Computed values

CuPd2Fe in No. 123, +1.5% uniaxial strain along [001]
functional: DFT-HSE06
remark: doubtful: the cells may be in different spin or electronic states, so their differences needn't come from the stated change
density of states within about 0.2 eV of the Fermi level: 0.276 states/eV per atom
spin polarisation near the Fermi level: -25.63 %
largest spin moment on one atom: 3.550 μB
uniaxial stress, positive in tension: 0.463 GPa

TiZrTe4 in No. 10
functional: vdW-DF3-opt1
volume: 27.7 Å³/atom

Os2SrO6 in No. 162
functional: rev-vdW-DF2
volume: 14.0 Å³/atom

NiAs-type titanium arsenide, at 8 GPa
functional: DFT-r2SCAN
volume: 16.6 Å³/atom